Calculated properties

[r2SCAN+rVV10] Cs₂ZnInBi₂ (P3m1): equilibrium crystal shape (ECS) elongation = 1.13, equilibrium morphology flatness = 1, average surface energy of the equilibrium crystal shape = 0.33 J/m², E_form (5 nm NP) = -0.244 eV per atom, equilibrium morphology sphericity = 0.96
[r2SCAN] MgZr₄N₅ (I4/m): equilibrium crystal shape (ECS) elongation = 1.01, equilibrium morphology flatness = 1, average surface energy of the equilibrium crystal shape = 1.55 J/m², E_form (5 nm NP) = -1.658 eV per atom, equilibrium morphology sphericity = 0.81
[r2SCAN+rVV10] Al2SbAs (P-4m2): equilibrium crystal shape (ECS) elongation = 1, equilibrium morphology flatness = 1, Wulff area fraction of the main facet family = 64 %, average surface energy of the equilibrium crystal shape = 0.82 J/m², E_form (5 nm NP) = -0.212 eV per atom, equilibrium morphology sphericity = 0.92
[r2SCAN+rVV10] CoTa₂F₁₂·2H₂O (P1̄): equilibrium crystal shape (ECS) elongation = 1.24, equilibrium morphology flatness = 1.65, Wulff area fraction of the main facet family = 39 %, average surface energy of the equilibrium crystal shape = 0.21 J/m², E_form (5 nm NP) = -2.635 eV per atom, equilibrium morphology sphericity = 0.85